Within r2SCAN meta-GGA, Pd12AlBi3 [P4/mmm] is found to have a states at the Fermi level of 0.49 per eV per atom.
Within r2SCAN meta-GGA, cubic Dy-Rh-Cd compound Dy₄RhCd [F-43m] is found to have a states at the Fermi level of 0.74 per eV per atom.
Within r2SCAN meta-GGA, tetragonal lanthanum platinum gallium silicide (LaPt₂GaSi) [P4/nmm] is found to have a states at the Fermi level of 0.52 per eV per atom.
Within r2SCAN meta-GGA, Zr2FeIr [Fm-3m] is found to have a states at the Fermi level of 0.44 per eV per atom.
Within r2SCAN meta-GGA, monoclinic gold indium germanide (Au₅In₂Ge₂) [C2/m] is found to have a states at the Fermi level of 0.34 per eV per atom.
Within r2SCAN meta-GGA, L21 Co₂GaTa is found to have a states at the Fermi level of 0.18 per eV per atom.
cubic hafnium cobalt silicide (Hf₃Co₆Si₂) [Im-3m] was studied in r2SCAN meta-GGA, where its states at the Fermi level equals 0.70 per eV per atom.
Within r2SCAN meta-GGA, tetragonal Sc-Zr-Fe-Co compound ScZrFeCo [P4mm] is found to have a states at the Fermi level of 0.41 per eV per atom.